Computed values

Calculations on the reaction Mo(PhEt)2 → C16H19Mo* + H* (by C-H scission; Mo(PhEt)2 = bis(ethylbenzene)molybdenum) at a full inhibitor layer of butanal (bound by butanal → C4H7O* + ½ H2; 4.0 per nm²) on bare W(110) (1.48 nm² cell, gas at 10 Pa) with transition-state theory on rev-vdW-DF2//r2SCAN+rVV10 (remark: not checked against measurements; with estimated vibrations) yield an Ea(from adsorbed state, 250 °C) in the Arrhenius rate law of 1.84 eV, a decadic logarithm of the rate coefficient in s⁻¹ for reaction out of the adsorbed state at 250 °C of -6.1, a lg(k_rev/s⁻¹), T = 250 °C of 5.0 and a log10 of the probability of reaction per gas-surface collision at 250 °C of -19.2.
Calculations on the reaction O-H* + Ru(tmm)(CO)3 → O-Ru(CO)3(tmm·H)* (Ru(tmm)(CO)3 = tricarbonyl(trimethylenemethane)ruthenium) at a full inhibitor layer of (tert-butyl)(dimethylamino)dimethylsilane (bound by SiMe2(tBu)(NMe2) + H* → SiC6H15* + C2H7N; 2.1 per nm²) on amorphous SiO₂ with 4.1 OH/nm² (1.45 nm² periodic slab, gas held at 10 Pa) with transition-state theory on ωB97M-V//r2SCAN+rVV10 (remark: not checked against measurements; from a constrained structure, not a true saddle; one patch of a glass that a learned potential made; the slab has a lower form; with estimated vibrations) yield an Ea(from adsorbed state, 250 °C) in the Arrhenius rate law of 1.75 eV, a decadic logarithm of the rate coefficient in s⁻¹ for reaction out of the adsorbed state at 250 °C of -4.9, a lg(k_rev/s⁻¹), T = 250 °C of 3.2 and a lg(rf / s⁻¹) per site, reverse reaction excluded, T = 250 °C of -12.3.
With transition-state theory on optB88-vdW//r2SCAN+rVV10, we obtain for the reaction RuCp2 → C10H9Ru* + H* (by C-H scission; RuCp2 = bis(cyclopentadienyl)ruthenium) at a full inhibitor layer of acetylacetone (enol) (bound by Hacac → C5H7O2* + ½ H2; 2.7 per nm²), less one molecule per cell, on clean Cu(111) (1.48 nm² periodic slab, gas held at 10 Pa) (remark: not checked against measurements; the inhibitors move aside, over an unknown barrier; with estimated vibrations) an Ea(from adsorbed state, 250 °C) in the Arrhenius rate law of 1.43 eV, a decadic logarithm of the rate coefficient in s⁻¹ for reaction out of the adsorbed state at 250 °C of -1.1, a lg(k_rev/s⁻¹), T = 250 °C of 4.7 and a log10 of the probability of reaction per gas-surface collision at 250 °C of -7.7.
With transition-state theory on r2SCAN+rVV10, we obtain for the reaction Hf(OiPr)4 → C12H27HfO4* + H* (by C-H scission; Hf(OiPr)4 = tetraisopropoxohafnium) at a full inhibitor layer of (dimethylamino)trimethylsilane (bound by SiMe3(NMe2) → SiC5H14N* + ½ H2; 1.9 per nm²) on bare Ru(0001) (1.57 nm² cell, gas at 10 Pa) (remark: not checked against measurements; an unconfirmed saddle; the inhibitors move aside, over an unknown barrier; with estimated vibrations) an Ea(from adsorbed state, 250 °C) in the Arrhenius rate law of 0.17 eV, a log10(ν / s⁻¹) of the reaction out of the adsorbed state at 250 °C of 11.4, a decadic logarithm of the rate coefficient in s⁻¹ for reaction out of the adsorbed state at 250 °C of 9.8, a lg(k_rev/s⁻¹), T = 250 °C of 7.9 and a log10 of the probability of reaction per gas-surface collision at 250 °C of -7.1.
With transition-state theory on HSE06-D3(BJ)//r2SCAN+rVV10, we obtain for the reaction [C5H7O2]* + Hf(NMe2)4 → NMe2* + [C5H7O2]Hf(NMe2)3 (Hf(NMe2)4 = tetrakis(dimethylamido)hafnium) at a full inhibitor layer of acetylacetone (enol) (bound by Hacac + NH2* → C5H7O2* + NH3; 3.4 per nm²) on non-crystalline Si₃N₄ with 4.3 surface NH₂ and 4.3 surface NH per square nanometer (1.16 nm² periodic slab, gas held at 10 Pa) (remark: not checked against measurements; from a constrained structure, not a true saddle; its edge-sharing tetrahedra may be unusually reactive; one patch of a glass that a learned potential made; other bonds change too; the slab has a lower form; with estimated vibrations) an Ea(from adsorbed state, 250 °C) in the Arrhenius rate law of 5.94 eV, a decadic logarithm of the rate coefficient in s⁻¹ for reaction out of the adsorbed state at 250 °C of -44.1 and a log10 of the probability of reaction per gas-surface collision at 250 °C of -59.3.
With transition-state theory on HSE06-D3(BJ)//r2SCAN+rVV10, we obtain for the reaction PCl3 → PCl2* + Cl* on amorphous HfO₂ with 6.7 OH/nm² (1.19 nm² periodic slab, gas held at 10 Pa) (remark: r2SCAN+rVV10 missed its lab check on sticking probabilities; an unconfirmed saddle; one patch of a glass that a learned potential made; other bonds change too; with estimated vibrations) an Ea(from adsorbed state, 250 °C) in the Arrhenius rate law of 0.37 eV, a decadic logarithm of the rate coefficient in s⁻¹ for reaction out of the adsorbed state at 250 °C of 7.3, a lg(k_rev/s⁻¹), T = 250 °C of -4.3 and a lg(rf / s⁻¹) per site, reverse reaction excluded, T = 250 °C of 3.4.
Calculations on the reaction Ru(C6H6)(chd) → Ru(chd)* + C6H6* (Ru(C6H6)(chd) = (benzene)(1,3-cyclohexadiene)ruthenium) at a full inhibitor layer of acetic acid (bound by AcOH → C2H3O2* + ½ H2; 5.6 per nm²), less one molecule per cell, on pristine TiN(100) (1.78 nm² periodic slab, gas held at 10 Pa) with transition-state theory on r2SCAN+rVV10 (remark: not checked against measurements; from a constrained structure, not a true saddle; its electronic state is in doubt; with estimated vibrations) yield an Ea(from adsorbed state, 250 °C) in the Arrhenius rate law of 0.85 eV, a log10(ν / s⁻¹) of the reaction out of the adsorbed state at 250 °C of 13.0, a decadic logarithm of the rate coefficient in s⁻¹ for reaction out of the adsorbed state at 250 °C of 4.8, a lg(k_rev/s⁻¹), T = 250 °C of 5.9 and a lg(rf / s⁻¹) per site, reverse reaction excluded, T = 250 °C of 0.8.
With transition-state theory on optB88-vdW//r2SCAN+rVV10, we obtain for the reaction [C6H4N3]* + Mo(CO)6 → [C6H4N3]Mo(CO)5* + CO at a full inhibitor layer of benzotriazole (bound by benzotriazole + OH* → C6H4N3* + H2O; 3.6 per nm²), less one molecule per cell, on amorphous Al₂O₃ with 7.2 OH/nm² (1.11 nm² periodic slab, gas held at 10 Pa) (remark: not checked against measurements; an unconfirmed saddle; one patch of a glass that a learned potential made; the slab has a lower form; with estimated vibrations) an Ea(from adsorbed state, 250 °C) in the Arrhenius rate law of 1.41 eV, a decadic logarithm of the rate coefficient in s⁻¹ for reaction out of the adsorbed state at 250 °C of -1.2, a lg(k_rev/s⁻¹), T = 250 °C of 4.1 and a log10 of the probability of reaction per gas-surface collision at 250 °C of -10.0.